First-principles data

According to rev-vdW-DF2, HCN* → CH* + N* on Al/Rh-terminated RhAl(110) has a C-N bond length in the transition state (breaking bond) of 2.10 angstrom, an abs(ν_imag) at the TS, rigid slab of 348 cm⁻¹, a total net Bader charge of the adsorbed species in the TS geometry of -1.89 e and a ZPE difference between transition state and initial state of -0.06 eV. At the r²SCAN+rVV10 level, TiF4 adsorbed on bare W(110) (coverage 0.88 per nm², intact) shows an energy cost of deforming the surface to its adsorbed geometry of 0.38 eV, a ΔE_def of the adsorbate of 3.58 eV, an interaction energy of the strained adsorbate and surface in the distortion/interaction analysis of -6.27 eV, a dispersion component of the adsorption energy from the nonlocal correlation functional of -0.43 eV, a ΔZPE_ads of 0.02 eV and a highest harmonic vibrational frequency of the adsorbate of 721 cm⁻¹. At the r2SCAN meta-GGA level, N hopping between interstitial positions in ferroelectric orthorhombic HfO₂ (path: the lowest for long-range travel along one line, charge -3) (remark: depends on the cell's size; a rival form or path lies close; not checked against measurements) shows an activation volume for migration (positive when the barrier increases with pressure) of -2.6 Å3, a biaxial strain sensitivity of the activation energy for migration, (001) plane, tension positive of 144 meV/% and a dE_m/dε (uniaxial stress ∥ [100], tensile ε > 0) of 71 meV/%. According to RPBE, an O vacancy near the interface of Al2O3 on GaN(0001) (1.1 Å into the amorphous Al2O3 from interface 1, the Ga face, (0001), of GaN against Al2O3, total charge 0, reaction: the O vacancy + H2 → 2 H on its cations) (remark: one path at one site in one model; not checked against measurements) has an initial-state energy, E_IS, with the lone neutral site and H₂ in the gas phase as the energy zero of 1.23 eV, an apparent activation energy relative to the separated neutral site and gas-phase H₂ of 1.67 eV and an energy of the final state with respect to the neutral site plus free H₂ of 0.24 eV. According to ωB97M-V//PBE0-D3(BJ), the gas-phase reaction CrCp2 + H2O → CrCp(OH) + CpH (remark: not checked against measurements; unsure, as CCSD(T) disagrees; a ground state's spin is unsure; the products need a change of spin; the barrier from the reactants' complex may be much higher) has an enthalpy of activation, ΔH‡, at T = 298 K for a single step, with separated reactants as the zero of enthalpy of 139.4 kJ mol⁻¹, a one-step Gibbs free energy barrier at 298 K and 1 bar relative to the separated reactants of 185 kJ mol⁻¹, a one-step Gibbs free energy barrier at 500 K and 1 bar relative to the separated reactants of 215 kJ mol⁻¹ and a one-step Gibbs free energy barrier at 700 K and 1 bar relative to the separated reactants of 245 kJ mol⁻¹. At the binary-encounter-Bethe (BEB) theory on Hartree-Fock orbitals with an ωB97M-V threshold level, gaseous Mo(NtBu)F2 (name: (tert-butylimido)difluoromolybdenum) (remark: not checked against measurements; Hartree-Fock's electronic state may differ from DFT's) shows a total electron-impact ionization cross section at the peak of 17.3 Å² and a position of the maximum in the electron ionisation cross-section of 88 eV. At the r²SCAN with HSE06 band edges level, Ga-site Ni (Ni_Ga) in zinc-blende GaP (remark: a charge may not be stable; a further charge may be stable; this method missed its lab check) shows a lowest thermodynamically stable charge state of -3 e. At the HSE06+rVV10 on r²SCAN+rVV10 geometries level, one Ag atom on defect-free freestanding single-layer 1T-SnS₂ (remark: not checked against measurements) shows a permeation barrier across the sheet, referenced to the landing site of 2.86 eV.